Calculated properties

- rhombohedral BiSbSeTe2 (R3m), 2D sheet, 1 layer thick: PBE0@PBE calculated band gap E_g 1.8 eV
- monoclinic Ti3Co2NiSi2Ge (Pm): SevenNet-0 (machine-learned potential) V/N 13 Å³ per atom